Computed values

1. Sc4FePt (space group C2/c): r²SCAN total magnetic moment per atom 0.0 μ_B/atom
2. Sr2Ca6RhAg (space group Fm-3m): r²SCAN E_form -0.2 eV per atom